Calculated properties

ordered TiTe1.5S0.5, atomically thin sheet, under an in-plane biaxial strain of +3%; DFT (PBE) (remark: doubtful); mean density of states in a window of roughly ±0.2 eV centred on E_F 0.488 states/eV per atom